First-principles data

Calculations on C11H15N3O5 in P21 with r²SCAN+rVV10 yield an energy above hull of 264 meV/atom, a cohesive energy of 4.67 eV/atom and a density of 1.45 g/cm³. With r²SCAN+U, we obtain for NaLiMnO<sub>3</sub> (sodium lithium manganese oxide) in C2/m an energy above hull of 58 meV/atom and a density of 3.90 g/cm³.